Computed values

Hf$_2$WC$_2$N (Imm2) | PET-MAD-S 1.6 (machine-learned potential) | formation energy -0.95 eV/atom
Ni$_2$Cu$_7$ (P$\bar{3}$1m) | SevenNet-l3i5 (machine-learned potential) | lowest optical phonon at the zone centre (negative if imaginary) 91.80 cm⁻¹